Computed values

SiH₂OH* → SiH₂* + OH* on Ru(101̄5) by optB88-vdW//rev-vdW-DF2 (remark: the same calculation in rev-vdW-DF2 missed its lab check; a bond is so stretched that an adsorbate may be little more than its pieces; the barrier may be far too high, as the path may not begin at the reactant's lowest pose) → Ea from the adsorbed reactant 0.95 eV
elementary step SiH₂Cl* + * → SiHCl* + H* on Mo(110) by RPBE//rev-vdW-DF2 → Ea from the adsorbed reactant 0.13 eV